Calculated properties

Cr2Se2Te, sheet, two layers, parallel, Te over a deeper Se by rev-vdW-DF2 => unit-cell parameter a 3.665 Å, mean nearest-neighbour distance 2.581 Å, distance between the outermost atomic planes 15.29 Å, centre-to-centre interlayer spacing 9.190 Å
molybdenum diselenide, two-dimensional (2D) nanosheet, two layers, parallel, Se over Mo by PBE+D3(BJ) => unit-cell parameter a 3.280 Å, mean nearest-neighbour distance 2.527 Å, distance between the outermost atomic planes 9.704 Å, centre-to-centre interlayer spacing 6.355 Å
trigonal Cd2AsCl (space group P3m1, No. 156) by DFT-PBE => unit-cell parameter a 4.495 Å, unit-cell parameter c 7.073 Å, calculated density 4.498 g/cm^3, mean nearest-neighbour distance 2.641 Å, average bond length from As to its 4 closest atoms 2.594 Å
Ru2Pt2GeSi3 (space group Pm) by DFT-PBE => unit-cell parameter a 5.712 Å, b-axis lattice constant 3.209 Å, unit-cell parameter c 6.441 Å, calculated density 10.54 g/cm^3, mean nearest-neighbour distance 2.440 Å, lattice parameter β (conventional cell) 90.21 degrees